Computed values

r2SCAN gives an In atom (bonded to 6 O; to 5 O without the defect; 2.72 Å from the defect) at interstitial H (charge -1; as a hydroxyl; nearest metals Zn at 2.4 Å, Ga at 2.6 Å, In at 2.6 Å, In at 2.7 Å and Ga at 2.9 Å) in reduced-density amorphous InGaZnO4 (ρ = 5.24 g cm⁻³) (remark: not checked against measurements; a learned potential made the glass; metals trap two of the electrons, and in HSE06 such forms are almost never as stable as charge +1; without the cell's charged background, about 0.2 eV higher per unit of positive charge; with the core hole its sign may differ) an initial-state chemical shift of the In 1s binding energy from its mean in the defect-free film of -0.54 eV and an initial-state In 1s core-level binding energy shift relative to the same atom in the defect-free structure of 0.12 eV.
HSE06 ΔSCF on r2SCAN+rVV10 geometries predicts that a C atom (in C4H10Al; bonded to 2 H, C and Al; C-C 1.54 Å, C-Al 1.97 Å) of the adsorbed product of the step O-H* + AlEt3 → O-AlEt2* + C2H6 on α-cristobalite SiO2(101) with 4.9 Q³ silanols/nm² (coverage 0.61 per nm²) (remark: its lab check passed, but had no case like this; the product may have lower forms) has a C 1s core-level binding energy (CLBE, from the surface's pre-adsorption vacuum level, aligned to one measured peak) of 289.01 eV.